First-principles data

wadsleyite (Mg2SiO4) (#74), Ni-for-Si substitution (NiSi), 1 of 4 replaced / DFT (r2SCAN) / computed widest gap near the Fermi level: 3.419 eV / computed gap between filled and empty levels: 0.308 eV [observed: undoped Mg2SiO4 (forsterite, Pnma): optical gap 7.5 eV (single crystal, onset of absorption, possibly excitonic, band gap may be higher, optical transmission)]
Cs2MgPb (Cmcm) / r²SCANh / computed widest gap near the Fermi level: 0.708 eV / computed gap between filled and empty levels: 0.708 eV
trigonal Al4PAsSb2 (#156), neutral Al vacancy (VAl) (next to 3 P and 1 Sb), cell size N_atoms = 32 / hybrid DFT (HSE06) (remark: doubtful: the moment doesn't fit the electron count, so bands are partly filled on this k-mesh) / computed widest gap near the Fermi level: 0.550 eV / computed gap between filled and empty levels: 0.000 eV / net spin moment of the cell: 2 μB / largest spin moment on one atom: 0.354 μB
orthorhombic Na2AuBi (#63) / hybrid DFT (HSE06) / computed widest gap near the Fermi level: 0.669 eV / computed gap between filled and empty levels: 0.669 eV
paraelectric SnPS3 / hybrid DFT (HSE06) / computed widest gap near the Fermi level: 2.519 eV / computed gap between filled and empty levels: 2.519 eV
SrV2O5 (Pmmn), Cr substituting for V, 1 in 8 / hybrid DFT (HSE06) / computed widest gap near the Fermi level: 2.682 eV / computed gap between filled and empty levels: 2.682 eV / net spin moment of the cell: 1 μB / largest spin moment on one atom: 1.644 μB
orthorhombic InGa6P7 (#44), neutral P vacancy (VP) (site 1 of 4), cell size N_atoms = 28 / hybrid DFT (HSE06) / computed widest gap near the Fermi level: 0.686 eV / computed gap between filled and empty levels: 0.000 eV
2H-CuAlO2 (P63/mmc), Mn substituting for Cu, 1 in 8 / SCAN0 (remark: doubtful) / computed widest gap near the Fermi level: 1.456 eV